## Hf3C2N (P-3m1)
DFT (r2SCAN) results
average DOS within approximately ±0.2 eV of the Fermi level: 0.148 states/eV per atom
Voigt–Reuss–Hill shear modulus: 201.9 GPa
polycrystalline Young's modulus (Hill): 479.6 GPa
C11: 528.2 GPa
C12: 121.6 GPa
C13: 121.9 GPa

## Sb4SeTe5 (Imm2)
DFT-PBEsol results
average DOS within approximately ±0.2 eV of the Fermi level: 0.651 states/eV per atom

## LaPd6Zr (P4/mmm, #123), uniaxial strain ε = +1.5% along [100]
HSE12s results
average DOS within approximately ±0.2 eV of the Fermi level: 0.168 states/eV per atom

## PrRbSe2 (R-3m, #166), P = 1 GPa
DFT-PBEsol results
remark: doubtful
average DOS within approximately ±0.2 eV of the Fermi level: 2.140 states/eV per atom

## Cd2LaPt (Cmcm, #63)
r²SCAN+SOC results
average DOS within approximately ±0.2 eV of the Fermi level: 0.398 states/eV per atom

## Ni3Zn (I4/mmm, #139)
TM results
average DOS within approximately ±0.2 eV of the Fermi level: 1.054 states/eV per atom
mean carrier speed at the Fermi energy: 2.242 10⁵ m/s
spin polarization P close to the Fermi level: -63.98 %
largest atomic spin magnetic moment: 0.549 Bohr magnetons

## C15 CaIr2 (Fd-3m, #227)
r²SCAN+rVV10 results
average DOS within approximately ±0.2 eV of the Fermi level: 0.895 states/eV per atom

## NiZn7 (Fm-3m, #225), -3.6% (111) biaxial strain
DFT-PBEsol results
average DOS within approximately ±0.2 eV of the Fermi level: 0.293 states/eV per atom
strain energy Es: 24.82 meV atom⁻¹
mean biaxial stress (tension positive): -7.945 GPa

## Co2W (C2/m, #12), P = 3 GPa
DFT-PBEsol results
average DOS within approximately ±0.2 eV of the Fermi level: 1.087 states/eV per atom

## Hf3In3Sc2 (Immm, #71)
DFT-PBEsol results
average DOS within approximately ±0.2 eV of the Fermi level: 0.753 states/eV per atom
Voigt–Reuss–Hill shear modulus: 48.47 GPa
polycrystalline Young's modulus (Hill): 124.4 GPa
Poisson's ratio νH in the Hill approximation: 0.283
vL (polycrystal): 4.122 km/s
vt (polycrystal): 2.266 km/s

## STaTe3Zr (P3m1, #156), +3% (0001) biaxial strain, out-of-plane dimension fixed
r²SCAN+rVV10 results
average DOS within approximately ±0.2 eV of the Fermi level: 0.644 states/eV per atom

## GeSb (R3m, #160), cell parameters taken from SiSb
mBEEF results
average DOS within approximately ±0.2 eV of the Fermi level: 0.053 states/eV per atom

## Al5Ir3Pt2 (P4/mmm, #123), +2% (001) biaxial strain
DFT-PBEsol results
average DOS within approximately ±0.2 eV of the Fermi level: 0.294 states/eV per atom
mean biaxial stress (tension positive): 2.157 GPa

## InLa6Sn2 (P-62m, #189)
DFT (LDA) results
average DOS within approximately ±0.2 eV of the Fermi level: 1.433 states/eV per atom

## Si2Te3 (P-31m, #162)
r²SCAN+rVV10 results
average DOS within approximately ±0.2 eV of the Fermi level: 0.353 states/eV per atom

## BiCu2In5Ni2 (P3m1, #156), cell parameters taken from Ni2Ag2In5Bi
SG4 results
average DOS within approximately ±0.2 eV of the Fermi level: 0.478 states/eV per atom